Q: What does ωB97M-V/SMD//B3LYP-D4 give for the aqueous HF + HCl etch step that breaks the Si-N bond of the SiCN model cluster Si(CH3)(NH2)2-NHSiH3 (3 additional explicit water molecules, 1 M preassociated etchant, alternative associative pathway, not the lowest path found) (remark: this method missed its lab check; ωB97M-V's Si-N barriers are far below those from measured etch rates)?
A: The free energy of activation ΔG_act (25 °C, max. rise from reactants or any prior minimum) is 42.5 kJ mol⁻¹.

Task: estimate the PBE0-D3(BJ)/SMD//B3LYP-D4 result for the aqueous-phase H3PO4 attack that cleaves the Hf–O bond of the Hf-silicate model cluster HfF3-OSi(OH)3 (explicit solvation by 3 extra H2O, etchant conc. 1 M, alternate mechanism to the lowest found, via initial addition of the new ligand to the metal) (remark: this method missed its lab check; the metal has fewer neighbors than in many solids, so may react far more easily than its film; the metal may hold too few waters; ωB97M-V's barriers on metals are below measured ones; forms with a further bridge, which can be much lower, were left out).
Answer: free energy of activation ΔG_act (25 °C, max. rise from reactants or any prior minimum) 46.1 kJ mol⁻¹

Q: What does PBE0-D3(BJ)/SMD//B3LYP-D4 give for the aqueous cleavage of the Si-O bond of SiH2(SiH3)-OH (a cluster model of silicon) by acid hydrolysis with H3O⁺ (3 added explicit waters, c(etchant) = 1 mol/L, along the associative path) (remark: this method missed its lab check; probably too high, as the hydronium must stay beside the bond)?
A: The free energy of activation ΔG_act (25 °C, max. rise from reactants or any prior minimum) is 49.0 kJ mol⁻¹ and the log10 k (Eyring, per bond, k in s⁻¹, 25 °C, 1 M etchant) is 4.2.

Q: What does ωB97M-V/SMD//B3LYP-D4 give for the aqueous cleavage of the Si-H bond of Si-H on the dimer of a nine-atom cage cut from Si(100) and capped with H (a cluster model of silicon) by acid hydrolysis with H3O⁺ (with 3 extra water molecules treated explicitly, 1 mol L⁻¹ etchant, direct pathway involving no adduct) (remark: this method missed its lab check; probably too high, as the hydronium must stay beside the bond)?
A: The free energy of activation ΔG_act (25 °C, max. rise from reactants or any prior minimum) is 175.3 kJ mol⁻¹, the log10 k (Eyring, per bond, k in s⁻¹, 25 °C, 1 M etchant) is -17.9 and the decimal logarithm of the second-order Eyring rate coefficient per bond in dm³ mol⁻¹ s⁻¹ at 25 °C and infinite dilution is -17.9.